cubic perovskite PZO by r2SCAN => calculated least direct gap 2.88 eV
Al2Mo4O9 in P321 by r²SCAN+U => bulk modulus 207 GPa
CoNiPd2 in P-6m2 by r2SCAN => energy of formation 0.09 eV/atom
CaZrO in P-3m1, no. 164 by r2SCAN => density 4.41 g/cm³, energy above competing phases 357 meV/atom, cohesive energy 5.33 eV/atom, states at Fermi level 0.43 per eV per atom